Simulation summary

At the transition-state theory on ωB97M-V//r2SCAN+rVV10 level, the etch step (*N)2(*NH)SiF + H2(g) → (*N)2SiHF···*NH2 (H2 adding across the Si-N back bond (to *NH)) on β-Si3N4(0001) passivated by 6.0 NH2 and 6.0 NH per nm² (in-plane supercell area: 1.50 nm2) (remark: r2SCAN+rVV10 missed its lab check on barriers) shows a log10 r (r in s⁻¹ per free site) from the gas phase at 1 Torr, 25 °C of -43.3, a log10 r (r in s⁻¹ per free site) from the gas phase at 1 Torr, 250 °C of -23.1 and a log10 r (r in s⁻¹ per free site) from the gas phase at 1 Torr, 600 °C of -12.4.
According to transition-state theory on rev-vdW-DF2//r2SCAN+rVV10, the etch step (*O)2Si(CH3)2 + HF(g) → (*O)2SiF(CH3) + CH4(g) (HF replacing CH3) on a-SiO2 with a surface Si-CH3 concentration of 4.1 × 10¹⁴ cm⁻² (1.45 nm² slab cell, reaction at the Si with starting bonds of 1.64 and 1.65 Å to O and 1.84 and 1.85 Å to C, of which the 1.84 Å one is cleaved) (remark: r2SCAN+rVV10 missed its lab check on barriers; may include the release of crowding strain; one patch of a glass that a learned potential made; one site of one small amorphous model) has a log₁₀ of the barrier-crossing rate (s⁻¹ per free site) from the gas phase at 25 °C and 1 Torr of -20.1, a log₁₀ of the barrier-crossing rate (s⁻¹ per free site) from the gas phase at 250 °C and 1 Torr of -10.4, a log₁₀ of the barrier-crossing rate (s⁻¹ per free site) from the gas phase at 600 °C and 1 Torr of -5.2, a base-10 logarithm of the first-order rate constant in s⁻¹ for reaction of the adsorbed reactant at 25 °C of -16.7, a base-10 logarithm of the first-order rate constant in s⁻¹ for reaction of the adsorbed reactant at 250 °C of -4.6 and a base-10 logarithm of the first-order rate constant in s⁻¹ for reaction of the adsorbed reactant at 600 °C of 1.8.
According to transition-state theory on HSE06-D3(BJ)//r2SCAN+rVV10, the etch step (*Ge)2(*GeH)SiH + HF(g) → (*Ge)(*GeH)SiHF + *GeH (HF breaking the Si-Ge back bond) on (2×1) Si0.5Ge0.5(100) with one hydrogen atom chemisorbed on each atom of the surface dimers (Si site, starting coordination 1 H (1.49 Å) + 3 Ge (2.38, 2.39, 2.45 Å), rupture of the 2.39 Å bond, lateral cell area 1.22 nm²) (remark: r2SCAN+rVV10 missed its lab check on barriers; one random arrangement of the alloy) has a log₁₀ of the barrier-crossing rate (s⁻¹ per free site) from the gas phase at 25 °C and 1 Torr of -21.4, a log₁₀ of the barrier-crossing rate (s⁻¹ per free site) from the gas phase at 250 °C and 1 Torr of -10.8, a log₁₀ of the barrier-crossing rate (s⁻¹ per free site) from the gas phase at 600 °C and 1 Torr of -5.1, a base-10 logarithm of the first-order rate constant in s⁻¹ for reaction of the adsorbed reactant at 25 °C of -15.4 and a base-10 logarithm of the first-order rate constant in s⁻¹ for reaction of the adsorbed reactant at 250 °C of -3.8.
At the transition-state theory on r2SCAN+rVV10 level, the etch step (*Si)SiCl3 + HCl(g) → *SiH + SiCl4(g) (HCl breaking the last Si-Si back bond; once the site has reacted with 2 HCl) on (2×1)-reconstructed Si(100) carrying one Cl on every dimer atom (in-plane supercell area: 1.18 nm2) (remark: this method missed its lab check on barriers; a higher saddle may lie on the way; a lower path may exist; includes the strain of a crowded layer; other bonds change too) shows a log10 r (r in s⁻¹ per free site) from the gas phase at 1 Torr, 25 °C of -22.9, a log10 r (r in s⁻¹ per free site) from the gas phase at 1 Torr, 250 °C of -11.9, a log10 r (r in s⁻¹ per free site) from the gas phase at 1 Torr, 600 °C of -5.8, a log10 of the first-order rate constant in s⁻¹ for reaction of the adsorbed reactant at 25 °C of -17.0 and a log10 of the first-order rate constant in s⁻¹ for reaction of the adsorbed reactant at 250 °C of -5.1.
At the transition-state theory on RPBE//r2SCAN+rVV10 level, the reaction H(g) + H* → H2(g) (abstraction by a radical) at a surface C atom at a step's edge on H-passivated 4H-SiC(0001) surface with bilayer steps (2.62 nm² simulation cell) (remark: r2SCAN+rVV10 missed its lab check on barriers) shows a log10 r (r in s⁻¹ per free site), from the gas phase at 1 Torr and 1100 °C of 4.7, a log10 r (r in s⁻¹ per free site), from the gas phase at 1 Torr and 1350 °C of 4.8 and a log10 r (r in s⁻¹ per free site), from the gas phase at 1 Torr and 1600 °C of 4.9.
According to transition-state theory on HSE06-D3(BJ)//r2SCAN+rVV10 with a ωB97M-V cluster correction, the reaction SnCl4(g) + H* → SnCl3* + HCl(g) (exchange with a surface group; the two bonds swap partners) at a surface Ge atom on H/Ge(111) (1.25 nm² simulation cell) (remark: not checked against measurements; a lower path may exist) has a log10 r (r in s⁻¹ per free site), from the gas phase at 1 Torr and 300 °C of -10.2, a log10 r (r in s⁻¹ per free site), from the gas phase at 1 Torr and 400 °C of -8.3, a log10 r (r in s⁻¹ per free site), from the gas phase at 1 Torr and 500 °C of -6.9, a log₁₀ of the first-order rate constant for reaction from the adsorbed state, in s⁻¹, at 300 °C of -2.7, a log₁₀ of the first-order rate constant for reaction from the adsorbed state, in s⁻¹, at 400 °C of -0.3 and a log₁₀ of the first-order rate constant for reaction from the adsorbed state, in s⁻¹, at 500 °C of 1.4.
According to transition-state theory on rev-vdW-DF2//r2SCAN+rVV10, the ligand transfer F* + SnCl4 → Cl* + SnFCl3, which hands Cl to a top Ga atom (originally bonded to 3 F and 2 O) on β-Ga2O3(010) slab with a fluorinated surface holding 11.6 F per nm² (in-plane supercell area: 1.37 nm2) (remark: r2SCAN+rVV10 missed its lab check on barriers; a higher saddle may lie on the way; a lower path may exist; the barrier may be largely the molecule's release from another site; the products lie above the transition state; the surface is metastable, as it has a lower form) has a log10 r (r in s⁻¹ per free site) from the gas phase at 1 Torr, 150 °C of 4.4, a log10 r (r in s⁻¹ per free site) from the gas phase at 1 Torr, 250 °C of 3.6, a log10 r (r in s⁻¹ per free site) from the gas phase at 1 Torr, 350 °C of 3.1, a log10 of the first-order rate constant in s⁻¹ for reaction of the adsorbed reactant at 150 °C of 5.1, a log10 of the first-order rate constant in s⁻¹ for reaction of the adsorbed reactant at 250 °C of 6.6 and a log10 of the first-order rate constant in s⁻¹ for reaction of the adsorbed reactant at 350 °C of 7.6.
According to transition-state theory on ωB97M-V//r2SCAN+rVV10, the etch step *PH + HF(g) → F (on 2 In) + *PH-H (HF splitting its H-F bond) on InP(100)-(2×2), ending in P dimers with one H each (in-plane supercell area: 1.39 nm2) (remark: not checked against measurements) has a log10 r (r in s⁻¹ per free site) from the gas phase at 1 Torr, 25 °C of -3.3, a log10 r (r in s⁻¹ per free site) from the gas phase at 1 Torr, 250 °C of -0.7, a log10 r (r in s⁻¹ per free site) from the gas phase at 1 Torr, 600 °C of 0.8, a log10 of the first-order rate constant in s⁻¹ for reaction of the adsorbed reactant at 25 °C of 0.5, a log10 of the first-order rate constant in s⁻¹ for reaction of the adsorbed reactant at 250 °C of 5.2 and a log10 of the first-order rate constant in s⁻¹ for reaction of the adsorbed reactant at 600 °C of 7.7.